Calculated properties

loss of neutral CO from Ni(C₂H₄)(CO)₂⁻ to form Ni(C₂H₄)(CO)⁻ in the gas phase
functional: ωB97M-V//ωB97X-D3(BJ)
remark: not checked against measurements; the double hybrid and the other functionals disagree
dissociation energy D_0: 1.29 eV

CaPdAl (No. 57), structure optimized with r2SCAN, axes chosen so that b > a > c
functional: DFT (PBEsol)
(ρ₀λ)_a, constant mean free path: 37.5 ×10⁻¹⁶ Ω m²
ρλ along the b axis at constant λ: 12.7 ×10⁻¹⁶ Ω m²
resistivity–mean free path product for transport along c, constant-λ approximation: 20.3 ×10⁻¹⁶ Ω m²
resistivity times electron mean free path (same λ for all states, from the directional mean of the conductivity): 19.4 ×10⁻¹⁶ Ω m²

Hf2Pd (I4/mmm), r2SCAN structure
functional: HSE06 hybrid DFT
average Fermi velocity: 6.47 ×10⁵ m/s

pristine Cu(111), ordered monolayer of the thiol C4H10S (R-SH → RS* + ½ H2, R = butyl), 1-molecule cell, 3.64 molecules/nm²
functional: BEEF-vdW on rev-vdW-DF2 geometries
remark: not checked against measurements
WF of the uncoated surface: 4.98 eV

an O vacancy in amorphous In-Ga-Zn oxide (In:Ga:Zn = 1:3:6), 154-atom sample no. 4
functional: DD-PBE0
remark: a learned potential made the glass; not checked against measurements; corrected for the glass's own relaxation
macroscopic migration barrier, highest saddle on the easiest long-range path minus deepest-site energy, q = +2: 1.23 eV

H⁺ + CF₃CHCCF₃ + 2e⁻ channel in electron ionization of gaseous CF₃CH=CHCF₃, parent molecule: (E)-1,1,1,4,4,4-hexafluoro-2-butene
functional: CCSD(T)//ωB97X-D3(BJ)
thermochemical onset at 0 K: 18.52 eV

gallium nitride, tungsten interstitial (Wᵢ), charge +4, atom: W with 5 N at 1.78 to 2.24 Å and 5 Ga at 2.42 to 2.65 Å, part of the defect
functional: HSE06 ΔSCF on r2SCAN geometries
remark: such values missed their lab check, which had only other elements; the reference defect: metastable, as the same atoms form a lower defect
W 4f BE shift referenced to the W_i defect with charge 0: 4.70 eV

amorphous indium zinc oxide with an atomic In:Zn ratio of 1:1, Zn atom (bonded to 4 O; 2.62 Å from the defect) (the higher in shift of 2 such) at interstitial H (charge +1; as a hydroxyl; nearest metals Zn at 2.5 Å, Zn at 2.6 Å, Zn at 2.6 Å, Zn at 2.7 Å and Zn at 2.7 Å)
functional: r2SCAN meta-GGA
remark: not checked against measurements; a learned potential made the glass; the structure isn't a minimum in HSE06; includes a lasting rearrangement of the glass; without the cell's charged background, about 0.2 eV higher per unit of positive charge; with the core hole its sign may differ
initial-state ΔBE(Zn 1s) vs. the Zn mean in the defect-free film: 0.42 eV
Zn 1s binding energy shift in the initial-state approximation, relative to the same atom without the defect: 0.23 eV

wurtzite Al₀.₆₇Sc₀.₃₃N(0001) film sandwiched between two Pt(111) electrodes under short-circuit boundary conditions, 8 cation monolayers, chemically ordered with zigzag rows of the minor cation, single-domain state, abrupt contacts to fcc Pt strained onto the film
functional: LDA on r2SCAN+rVV10 geometries
remark: the same calculation in r2SCAN+rVV10 missed its lab check; includes any change in the interface's bonding
change in electron Schottky barrier height on polarization reversal (P away from minus toward the electrode): -0.31 eV

single W atom on suspended single-layer 1H-TaS₂ with one V_S in the top face
functional: r2SCAN+rVV10 on rev-vdW-DF2 geometries
remark: not checked against measurements; from below, a trap on the path costs more to leave; noisy, as this method makes the sheet falsely magnetic
Eb(top→bottom) through the sheet, referenced to the landing site: 2.00 eV
activation energy for passing through the sheet from below, starting from the landing site: 1.72 eV

platinum incorporated at one Si lattice site 2.7 Å beneath the IrSi(011) surface (Si-terminated), axes chosen so that b < a < c
functional: rev-vdW-DF2
remark: this method missed its lab check on pure metals
Pt-for-Si substitution energy vs. solid platinum and silicon: 3.12 eV

ruthenium aluminide (No. 221), freestanding 1.9-nm-thick (110)-oriented thin film, thickness: 9 atomic layers, adsorbate: F (ordered, top side only), coverage: 7.9 atoms/nm²
functional: r2SCAN meta-GGA
F height above the topmost atom of the film: 1.28 Å
smallest F adatom–Al nearest-neighbour separation: 1.97 Å

gas-phase dissociative electron attachment e⁻ + Cu(NEtMe) → Cu⁻ + NEtMe
functional: ωB97M-V//ωB97X-D3(BJ)
remark: not checked against measurements
thermochemical onset at 0 K: 0.81 eV

HCO_ads → CO_ads + H_ads on silicon-terminated TiSi₂(111) with the C54 structure
functional: harmonic transition-state theory on optB88-vdW//rev-vdW-DF2
remark: the same calculation in rev-vdW-DF2 missed its lab check on barriers; no saddle was found on the path
lg(k_fwd/s⁻¹) at 200 °C: 6.7
lg(k_fwd/s⁻¹) at 300 °C: 8.1
lg(k_fwd/s⁻¹) at 400 °C: 9.1
common logarithm of the rate constant of the back reaction in s⁻¹ per site, at 300 °C and unit coverages: 4.9

Hf₀.₅Zr₀.₅O₂ in the polar orthorhombic phase (space group Pca2_1, No. 29) with uncompensated V_O on 1.56% of O sites, (111) film, -2% biaxial strain, Hf₁₆Zr₁₆O₆₃ SQS cell, single domain, axis 1 = long axis, axis 3 ∥ P (fluorite reference)
functional: r2SCAN meta-GGA
remark: not checked against measurements
effective piezoelectric coefficient d33,f of a clamped film along the film normal: -4.06 pm/V

alpha-aluminum oxide (No. 167), phosphorus-on-oxygen substitution (P_O), charge 0, spin 1/2, about C2 symmetry, nucleus: O with 4 Al at 1.87 to 1.98 Å, 2.76 Å from the atom with the most spin, mean of 2 alike
functional: HSE06 hybrid DFT
¹⁷O A-tensor eigenvalue of smallest magnitude: -35.9 MHz
intermediate-magnitude principal value of the ¹⁷O hyperfine tensor: -36.0 MHz
¹⁷O principal hyperfine coupling constant (largest in magnitude): -63.0 MHz
A_iso^core(¹⁷O): 6.77 MHz